NiRhMg₄ in #123 by HSEsol (remark: doubtful) => DOS within ~0.2 eV of EF 0.325 states/eV per atom
TaMoB in Cmcm, (001) surface, 4.7 Å film by r²SCAN+rVV10+SOC => DOS within ~0.2 eV of EF 0.445 states/eV per atom
CuAgScY, film, in (110) orientation,, thickness ≈ 10 Å, La substituted for the outermost Y by HSE06 => DOS within ~0.2 eV of EF 0.619 states/eV per atom
Ag₃Hf in #129, (100) slab, 8.0 Å slab by PBEsol => DOS within ~0.2 eV of EF 0.505 states/eV per atom
Al₂AgSrSi in #44, (010) slab, 10.9 Å slab by LDA => DOS within ~0.2 eV of EF 0.375 states/eV per atom
ZnScY₂ in #99 by r²SCAN-L => DOS within ~0.2 eV of EF 1.217 states/eV per atom, average band velocity magnitude at EF 2.005 10⁵ m/s
Ga₄CuY₅ in #123, (110) slab, 7.4 Å slab by r2SCAN => DOS within ~0.2 eV of EF 0.876 states/eV per atom
Zr3Ti3SiAs2 in P-62m, (10-10) surface, 6.0 Å film by HSE06 => DOS within ~0.2 eV of EF 0.708 states/eV per atom
HfCuGe2 in P4/nmm, (100) surface, 5.6 Å film by vdW-DF-cx => DOS within ~0.2 eV of EF 0.648 states/eV per atom
Rh₂Ir in #141, (001) slab, 17.1 Å slab by r²SCAN+SOC => DOS within ~0.2 eV of EF 1.277 states/eV per atom
Cu₃Zr₄ in #139 by PBEsol => DOS within ~0.2 eV of EF 0.625 states/eV per atom, Hill-averaged shear modulus GH 49.64 GPa, VRH Young's modulus 131.2 GPa, stiffness matrix element C11 181.1 GPa, stiffness matrix element C12 77.13 GPa, stiffness matrix element C13 105.6 GPa
Sb₃Te₂Se₂ in #12, (010) slab, 10.7 Å slab by HSE06 => DOS within ~0.2 eV of EF 0.214 states/eV per atom
NiCoTa in #107, (100) slab, 6.2 Å slab by LDA => DOS within ~0.2 eV of EF 0.992 states/eV per atom, near-EF spin polarization -16.29 %, largest local spin magnetic moment μ_spin 0.558 μ_B
Cu₂GeSSe₂ in #44 by r2SCAN => DOS within ~0.2 eV of EF 0.159 states/eV per atom
AuPt₅Ca₆ in #71, (001) slab, 14.7 Å slab by HSE06 => DOS within ~0.2 eV of EF 0.173 states/eV per atom
ZnAg₂Sc in #63, (010) slab, 10.2 Å slab by r2SCAN => DOS within ~0.2 eV of EF 0.483 states/eV per atom
Ni₃CoNb₂ in #194, (101̄0) slab, 12.3 Å slab by HSE06 => DOS within ~0.2 eV of EF 0.433 states/eV per atom, near-EF spin polarization -7.40 %, largest local spin magnetic moment μ_spin 2.040 μ_B
Ni₃Ta in #166, (0001) slab, 19.2 Å slab by optB88-vdW => DOS within ~0.2 eV of EF 0.422 states/eV per atom
Ga₃NiSc₃Ge₂ in #189, (101̄0) slab, 22.9 Å slab by LDA => DOS within ~0.2 eV of EF 0.459 states/eV per atom
AlFe in #74, (001) slab, 16.3 Å slab by r2SCAN (remark: doubtful: the cells may differ in a second way, such as a distortion that only some of them made, so their differences needn't come from the stated change) => DOS within ~0.2 eV of EF 0.466 states/eV per atom
4H-Ag in P63/mmc, (10-11) surface, 9.0 Å film by MS-PBEl => DOS within ~0.2 eV of EF 0.303 states/eV per atom
Ti2GaC in R-3m, (11-20) surface, 9.1 Å film by HSE06 => DOS within ~0.2 eV of EF 0.454 states/eV per atom
SnRuVTi in #216, (110) slab, 4.4 Å slab by PBEsol => DOS within ~0.2 eV of EF 1.188 states/eV per atom, near-EF spin polarization 12.73 %, largest local spin magnetic moment μ_spin 1.489 μ_B
Ga₅Co₄Rh in #123, (110) slab, 6.1 Å slab by LDA => DOS within ~0.2 eV of EF 0.852 states/eV per atom, largest local spin magnetic moment μ_spin 0.019 μ_B